Ga2AlN3 (P3m1), P3m1 order with 17% unlike pairs by PW91 (remark: doubtful: it includes the strain energy of another functional's geometry) -> ΔEf -0.82 eV/atom